First-principles data

According to r2SCAN+rVV10//rev-vdW-DF2, the Nb(CH3)3Cl2 + SiH3 → Nb(CH3)3Cl + SiH3Cl reaction with all species adsorbed on Si-terminated NbSi2(10-12) (remark: the same calculation in rev-vdW-DF2 missed its lab check; the barrier may be too low, as DFT didn't follow the whole path) has a reaction barrier referenced to the separately adsorbed reactants of 1.09 eV.
At the r2SCAN+rVV10//rev-vdW-DF2 level, the Al(CH3)2Cl2 + Ti(CH3)Cl2 → Ti(CH3)2Cl2 + Al(CH3)Cl2 reaction with all species adsorbed on Al-terminated Al3Ti(110) (remark: the same calculation in rev-vdW-DF2 missed its lab check; may include the slab's own magnetism; close to its periodic image, so may depend on the cell's size; only an estimate, as no saddle converged) shows a reaction barrier referenced to the separately adsorbed reactants of 0.83 eV.
At the RPBE//rev-vdW-DF2 level, MoO2Cl2* + Si* → MoO2Cl* + SiCl* on Mo(110) (remark: only an estimate, as no saddle converged) shows a reaction barrier referenced to the separately adsorbed reactants of 1.38 eV.
At the optB88-vdW//rev-vdW-DF2 level, the surface reaction Al(CH3)2Cl2* + Cu* → Al(CH3)Cl2* + Cu(CH3)* on the Al-terminated (001) surface of θ-CuAl2 (remark: the same calculation in rev-vdW-DF2 missed its lab check; the surface itself rearranges) shows a reaction barrier referenced to the separately adsorbed reactants of 1.02 eV.
At the optB88-vdW//rev-vdW-DF2 level, the reaction acac* + H2O* → Hacac* + OH* on Rh(111) (Hacac: acetylacetone (enol), acac: acetylacetonate) (remark: the same calculation in rev-vdW-DF2 missed its lab check; the saddle is mainly another motion than the bond's breaking) shows a reaction barrier referenced to the separately adsorbed reactants of 0.28 eV.
According to rev-vdW-DF2, the reaction BH3* + F* → BH2* + HF* on Ru(0001) (remark: this method missed its lab check) has a reaction barrier referenced to the separately adsorbed reactants of 1.08 eV.
At the r2SCAN+rVV10//rev-vdW-DF2 level, cyclo[CCCH2CHCCHCH2CH]* + O* → cyclo[CCCH2CHCCCH2CH]* + OH* on Ir(111) (remark: the same calculation in rev-vdW-DF2 missed its lab check; a much lower path may exist) shows a reaction barrier referenced to the separately adsorbed reactants of 1.66 eV.
According to RPBE//rev-vdW-DF2, the formation of TaNF3* and HF* from TaNF4* and H* on the nitrogen-terminated (10-11) facet of ε-TaN (remark: a lower path, on which other bonds change too, may exist; a much lower path may exist; a reactant or product has no intact minimum) has a reaction barrier referenced to the separately adsorbed reactants of 2.43 eV.
According to RPBE//rev-vdW-DF2, CH3CH(CH3)NCHCHO* + O* → CH3CH(CH3)NCHCO* + OH* on Ni(111) has a reaction barrier referenced to the separately adsorbed reactants of 1.22 eV.
At the rev-vdW-DF2 level, the reaction Mo(N(CH3)2)* + H* → Mo* + HN(CH3)2* on Si-terminated hexagonal MoSi2(10-11) (remark: this method missed its lab check; the saddle is only one stage's, and another may be higher; DFT didn't follow the whole path) shows a reaction barrier referenced to the separately adsorbed reactants of 1.70 eV.
At the rev-vdW-DF2 level, the surface reaction H2* + O* → OH* + H* on the Al-terminated RuAl(100) surface (remark: this method missed its lab check) shows a reaction barrier referenced to the separately adsorbed reactants of 0.22 eV.
According to rev-vdW-DF2, the MoOCl4* + Si* -> MoOCl3* + SiCl* step on the Si-terminated Mo3Si(110) slab (remark: this method missed its lab check) has a reaction barrier referenced to the separately adsorbed reactants of 0.64 eV.
At the rev-vdW-DF2 level, CH3NCH2* + O* → CH3NCH* + OH* on Cu(111) (remark: this method missed its lab check; a lower minimum lies just before the saddle) shows a reaction barrier referenced to the separately adsorbed reactants of 0.76 eV.
According to rev-vdW-DF2, the reaction AlH3F* + TiF3* → TiHF3* + AlH2F* on Al-terminated γ-TiAl(110) (remark: this method missed its lab check; a bond is so stretched that an adsorbate may be little more than its pieces; the barrier may be far too high, as the path may not begin at the reactant's lowest pose; the path may not begin at the reactant's pose) has a reaction barrier referenced to the separately adsorbed reactants of 0.69 eV.
According to RPBE//rev-vdW-DF2, the AlH3* + ScCl3* → AlH3Cl* + ScCl2* step on the (111) surface of Al3Sc with mixed Al/Sc termination (remark: the saddle is only one stage's, and another may be higher; DFT didn't follow the whole path; the top lies below the separated reactants or products) has a reaction barrier referenced to the separately adsorbed reactants of 0.67 eV.